Computed values

Calculations on tetragonal Li2HfMoO4 (I-4m2) with r²SCAN yield a calculated energy band gap of 0.00 eV.
Calculations on orthorhombic Rb2LiBr3 (Cmcm) with r2SCAN+rVV10 yield a density of 3.63 g/cm³, an energy relative to competing phases of 1 meV atom⁻¹ and an E_coh of 3.19 eV/atom.
With r2SCAN+rVV10, we obtain for hexagonal KAu (potassium auride) (P63/mmc) an E_form of -0.26 eV/atom.
Calculations on MnRe2O8 (P-3m1) with r²SCAN yield a volume of 16.8 Å³/atom.
Calculations on hexagonal Sc3Os3BeSi2 (P-62m) with r²SCAN yield a bulk modulus K of 183 GPa.
With r²SCAN, we obtain for CrVO4-type gallium phosphate a magnetic moment of 0.00 μB per atom.
Calculations on orthorhombic TiVSi (Pnma) with GGA-PBE yield a density of 4.85 g/cm³, an energy relative to competing phases of -3 meV atom⁻¹, an E_coh of 5.75 eV/atom and a D(EF) of 0.67 per eV per atom.
Calculations on tetragonal LiAlSiS4 (I-4) with GGA-PBE yield an E_form of -1.00 eV/atom.